Calculated properties

Formula, Symmetry, System, Method, Remark, Result
the gas-phase dissociation MoCl3Br⁻ → MoCl3⁻ + Br, -, -, ωB97M-V//ωB97X-D3(BJ), not checked against measurements, 0 K dissociation energy 3.05 eV
cyclic adsorbate cyclo[CH2CH2CH2CHCH] on a Ni(111) slab, -, -, rev-vdW-DF2, -, ΔE_ZPE upon adsorption -0.04 eV; net Bader charge of the adsorbate -0.16 e; work function change upon adsorption at one adsorbate per 0.85 nm² -1.07 eV; upper end of the adsorbate's harmonic vibrational spectrum 2998 cm⁻¹
clean β-Si3N4(0001) slab, -, "C atom (in C4H11NSi; bonded to 3 H and N; C-N 1.50 Å) of reacted SiMe3(NMe2) (split into C4H11NSi (on N and Si), H (on N) and CH3 (on Si)), coverage 0.67 per nm²", HSE06 ΔSCF on r2SCAN+rVV10 geometries, "not checked against measurements; the surface is metastable, as it has a lower form; other products may be lower", XPS chemical shift of C 1s with respect to C bonded to 3 H and one N in gaseous (dimethylamino)trimethylsilane 1.44 eV
clean TiN(100) surface, -, "reaction RuO4 → RuO3* + O* at a full inhibitor layer of CF3COOH (bound by CF3COOH → C2O2F3* + ½ H2; 5.6 per nm²), 1.78 nm² cell, gas at 10 Pa", transition-state theory on optB88-vdW//r2SCAN+rVV10, "not checked against measurements; from a constrained structure, not a true saddle; other bonds change too; the inhibitors move aside, over an unknown barrier; the top may be a constrained point on the way into the layer; with estimated vibrations", log10(k_rev/s⁻¹) at 250 °C -0.9
zinc(II) oxide, -, "Zn-site Au (Au_Zn), charge 0, spin 1/2, about Cs symmetry, nucleus: Zn with 4 O at 1.95 to 2.02 Å, 2.97 Å from the atom with the most spin, mean of 2 alike", DD-PBE0 on HSE06 geometries, the isotropic part lacks core polarization, ⁶⁷Zn Fermi contact parameter a -7.09 MHz; axial hyperfine parameter b(⁶⁷Zn) (where A∥ = a + 2b) -0.61 MHz
silicon, -, "Hf in an interstitial position (Hf_i), charge +2, spin 1, about C3v symmetry, nucleus: Si with 4 Si at 2.35 to 2.36 Å, 4.53 Å from the atom with the most spin, mean of 6 alike", HSE, the ground state is unsure; the isotropic part lacks core polarization, ²⁹Si Fermi contact term -8.86 MHz; anisotropic HF interaction constant b for ²⁹Si (defined by A∥ = a + 2b) -0.25 MHz
Pca2_1 ZrO2 (111) slab in vacuum (5 cation layers), -, "polar axis c, with 4 × (O added as a peroxide) on each face per 46 Å² cell", LDA on r2SCAN+rVV10 geometries, not checked against measurements, E_rel of the parent crystal (reference: bulk monoclinic P21/c) 40.1 meV per cation; vacuum level of the positively polarized surface relative to the negatively polarized surface -1.10 eV
the reaction Al(CH3)Br* → Al(CH3)* + Br* on Mo(110), -, -, rev-vdW-DF2, this method missed its lab check; a bond is so stretched that an adsorbate may be little more than its pieces, energy barrier for the surface reaction from the adsorbed initial state 0.00 eV
atomic H adsorbed on Ru(0001) precovered with 0.6 cymene per nm², -, "1.59 nm² cell, cymene: p-cymene", rev-vdW-DF2, -, nearest surface Ru distance from adsorbate H 1.90 Å
clean cobalt (0001) surface, -, "reaction HfCl4 → HfCl3* + Cl* at a full inhibitor layer of ethanol (bound by EtOH → C2H5O* + ½ H2; 5.4 per nm²), less one molecule per cell,, 1.47 nm² cell", r2SCAN+rVV10, "not checked against measurements; the inhibitors move aside, over an unknown barrier; the reference layer relaxed to a lower form; the top may be a constrained point on the way into the layer", "E_TS − E(separated reactants) 0.03 eV; transition-state destabilization by the inhibitor (positive if raised), inhibited minus uninhibited surface at their respective best sites 2.09 eV"
aluminum nitride, -, "Hf_i migration, path: the lowest for long-range travel within one plane, charge +2", HSE, a rival form or path lies close; not checked against measurements, "lowest eigenvalue of the saddle-point elastic dipole tensor relative to the orientation-averaged ground state (positive for lattice expansion) -8.4 eV; middle principal value of the elastic dipole difference between the transition state and the orientational average of the ground state, positive for expansion 0.5 eV; largest eigenvalue of ΔP_ij = P_ij(saddle) − ⟨P_ij(ground state)⟩ averaged over orientations (positive for lattice expansion) 7.8 eV"
Sc-doped wurtzite GaN with Sc on 41.7% of cation sites, -, "(0001) film at -3% biaxial strain, one quasi-random Ga28Sc20N48 cell, single domain", r²SCAN, the same calculation in r2SCAN+rVV10 missed its lab check, "clamped-film piezoelectric coefficient d33,f along the film normal 2.91 pm/V"
4H-SiC, P63mc, "W on Si's site, 4H polytype, charge -1, spin 3/2, on the hexagonal site of Si, about C3v symmetry", PBEsol on HSE06 geometries, a mean over unlike nuclei or directions, total net spin on carbon atoms 0.70 electrons; total net spin on silicon atoms 0.89 electrons; total net spin on tungsten atoms 1.41 electrons
magnesia, -, "B–F defect pair (B_Mg–F_O), charge +1, Cs symmetry, local vibrational mode: the 2nd highest of 3", r²SCAN, -, mode kinetic energy fraction on the defect B 0.62; fractional contribution to the mode's kinetic energy from the larger contributor of 2 oxygen atoms 1.55 Å from the defect's boron 0.09; proportion of the vibrational mode's kinetic energy carried by an O neighbour 1.55 Å away from the B of the defect (lesser share of 2 such neighbours) 0.08; squared amplitude of the normalised mass-weighted eigenvector on one O atom at a distance of 1.52 Å from the defect B 0.04; angle of the mode eigenvector to a ⟨110⟩ axis at the defect's boron atom 6 °
β-Ga2O3, C2/m, "Cl on O's site, threefold (two octahedral Ga neighbors) O site, charge +1, no free-carrier scattering, 1e20 defects/cm³", HSE06 (partly with r2SCAN force constants) + T-matrix and Boltzmann transport, the same calculation in r2SCAN missed its lab check on dopants that give free carriers, mode-averaged phonon scattering rate at 1.5 THz due solely to defect-induced mass disorder 0.031 ns⁻¹; mode-averaged phonon scattering rate at 2 THz due solely to defect-induced mass disorder 0.11 ns⁻¹; mode-averaged phonon scattering rate at 3 THz due solely to defect-induced mass disorder 0.49 ns⁻¹; mode-averaged phonon scattering rate at 4 THz due solely to defect-induced mass disorder 3.9 ns⁻¹; mode-averaged phonon scattering rate at 6 THz due solely to defect-induced mass disorder 17 ns⁻¹
LaF3 bulk phase, P-3c1, etch reaction LaF3(s) + CH3SH(g) → LaF2(SCH3)(g) + HF(g), r2SCAN+rVV10, -, total reaction energy per atom removed 5.52 eV
surface reaction AlH3Br* + ScBr2* ⟶ AlH2Br* + ScHBr2* on the Al/Sc-terminated Al3Sc(111) slab, -, -, harmonic transition-state theory on RPBE//rev-vdW-DF2, further bonds break past the saddle, "log10 of the reverse rate constant in s⁻¹ at 300 °C, per site at unit coverages 10.3"
the reaction 2 NH* → NH2* + N* on Mo/N-terminated β-Mo2N(001), -, -, r2SCAN+rVV10//rev-vdW-DF2, the same calculation in rev-vdW-DF2 missed its lab check; a much lower path may exist, E_act vs. separately adsorbed reactants 1.95 eV
elementary step SiH2I2* + * → SiHI2* + H* on NiSi2(111) with Si termination, -, -, optB88-vdW//rev-vdW-DF2, not checked against measurements, ΔE_r (each adsorbed species calculated separately) -0.87 eV
BaMg4Si3, "P4/mmm, no. 123", r2SCAN structure, r²SCAN, -, "a-axis ρ₀λ figure of merit in the constant-mean-free-path approximation 99.1 ×10⁻¹⁶ Ω m²; (ρ₀λ)_c, constant mean free path 167 ×10⁻¹⁶ Ω m²; resistivity scaling figure of merit ρλ (constant-λ approximation, from orientation-averaged σ) 115 ×10⁻¹⁶ Ω m²"
otherwise hydrogen-covered GaN (0001) face with a single In atom incorporated at the closest equivalent outermost-layer site not directly bonded to the reaction center, -, "reaction NH3(g) + CH3* → NH2* + CH4(g) (exchange with a surface group; the molecule's H atom bonds to the surface group's C atom, and the rest of the molecule stays on the surface) at a surface Ga atom, H on three top atoms in four, a neighbouring Ga bears H, 1.05 nm² cell", RPBE//r2SCAN+rVV10, not checked against measurements; includes a rearrangement after desorption, energy of desorption of the gaseous product -0.62 eV
"potassium interstitial in hydrogenated SiCN glass, 39 at.% hydrogen", -, "charge +1, mean over cells", r²SCAN, the glass is a bond-switching model, "Bader charge of K at the start of migration 0.87 e; total spin magnetic moment at the initial NEB endpoint 0 μ_B; NN distance of K (initial state, IS, of the migration path) 2.59 Å; elastic strain energy of the glass network at the start of migration 0.34 eV"
tellurantimony (antimony(III) telluride), -, "Te-site F (F_Te), on the 3a site with 6 Sb neighbours at a mean 3.16 Å", DD-RSH-CAM, a charge may not be stable; this method missed its lab check, max. stable charge state q 1 e; lowest stable charge state -1 e
HfO2 film on the In-terminated InAs(001) substrate, -, O atom (bonded to 2 Hf at 1.92 to 2.01 Å with an angle of 138°; 2.6 Å into the amorphous HfO2 from the interface) in a stack, HSE06 ΔSCF, atoms' shifts narrowly missed their lab check; one small model of the interface, "O 1s core-electron binding energy shift (ΔCEBE), with the a-HfO2 interior average set to zero -0.89 eV"
clean Cr2O3(01-12) surface, -, "top Cr atom (originally bonded to 5 O) carrying 3 hfac (the surface has 3 H on its O atoms), 1.32 nm² cell", r2SCAN+rVV10, a state may be metastable; crowded by its periodic images, Bader charge of the Cr atom 1.92 e; total ligand charge from Bader analysis -2.38 e; distance the Cr atom is displaced outwards 1.30 Å; minimum Cr-surface bond length 1.95 Å; number of surface bonds retained by the Cr atom 3
single interstitial K atom in a-LaAlO3, -, "charge +1, mean over cells", r²SCAN, not checked against measurements; a learned potential made the glass, migration barrier over 10 Å from the lowest-energy site 2.88 eV
trinickel silicide, "Pm-3m, no. 221", "V_Ni–N complex, N next to 5 Ni, including the vacancy's formation, N taken from NH3 with release of H2, removed Ni referred to the pure element", r2SCAN+rVV10 on rescaled r2SCAN geometries, not checked against measurements, E_sol (no ZPE) 3.66 eV; energy of dissolution (r2SCAN ZPVE included) 3.26 eV
gas-phase reaction RuCp2 + Si(CH3)(OSiH3)3 → Ru(CH3)Cp + Si(OSiH3)3(cyclo[CHCHCHCHCH]), -, second reactant: a molecular model of a methyl; surface modeled: a low-k organosilicate, ωB97M-V//ωB97X-D3(BJ), "another of the model's groups binds in the highest saddle, which may lie too low", κ_Eck at 100 °C for the highest-lying TS 1; κ_Eck at 200 °C for the highest-lying TS 1; κ_Eck at 300 °C for the highest-lying TS 1; κ_Eck at 400 °C for the highest-lying TS 1
HfCo6Ge6, "P6/mmm, no. 191", r2SCAN structure, r2SCAN+SOC + Boltzmann transport with a constant mean free path, the same calculation in r2SCAN missed its lab check; so anisotropic that a polycrystal's value can lie far from the mean, Hall carrier density at 295 K from the absolute value of the average Hall coefficient 3.12 ×10²² cm⁻³; μ_H/λ at 295 K (mean free path λ in nm) 1.24 cm²/(V s)
"0°-aligned WSe2/WSe2 bilayer (bottom layer AbA, top layer BcB)", -, "at -4% biaxial strain, sites lettered from the bottom, anions in capitals", LDA, not checked against measurements, vertical separation between the closest atomic planes of neighboring layers 3.158 Å; change in electrostatic potential from the bottom vacuum to the top vacuum -45.5 mV; interlayer shear mode of rigid layers 15.3 cm⁻¹; out-of-plane rigid-layer mode frequency 24.3 cm⁻¹; energy splitting of the two highest occupied bands at K 54 meV; ⟨φ⟩_top − ⟨φ⟩_bottom (layer averages of the electrostatic potential at the atoms) -41.4 mV
amorphous indium gallium oxide (In:Ga = 3:1 in atomic ratio) with interstitial hydrogen, -, "charge -1, with H bonded to In at 1.84 Å, In at 2.31 Å, and 2.32 Å from the nearest O", r²SCAN, a learned potential made the glass; this method's wavenumbers just missed their lab check, highest harmonic wavenumber of H 1339 cm⁻¹; Bader charge of H -0.43 e
interstitial O near the interface of amorphous SiO2 on amorphous InGaZnO4, -, "6.2 Å into the amorphous InGaZnO4 from interface 2, bonded to 1 In + 1 O + 1 Zn at charge +2, bonded to 2 Ga + 1 In + 1 Zn at charge -2", TASK, one site in one model; the defect moves or rebonds away from this site; not converged with the cell's size; an unsure charge correction; the same calculation in HSE06 missed its lab check, "effective correlation energy U (negative for negative-U behavior), charge state +1 -0.02 eV"